Within rev-vdW-DF2, wurtzite CdSe [P6<sub>3</sub>mc, No. 186] is found to have a bulk modulus of 48 GPa. When it is measured, the bulk modulus is 53 GPa.

Within r2SCAN, hexagonal Nb<sub>2</sub>SiC [P6<sub>3</sub>/mmc, No. 194] (+2% biaxial strain in the (0001) plane) is found to have a strain normal to the (0001) plane of -1.960 %.

Within PBEsol, monoclinic intermetallic Pt<sub>2</sub>NiAgAl<sub>8</sub> [P2/m, No. 10] is found to have a volume of 14.6 Å³/atom.

Within LDA, orthorhombic B<sub>4</sub>NP<sub>2</sub>As [Pmm2, No. 25] (at 2 GPa) is found to have a computed band gap of 0.00 eV.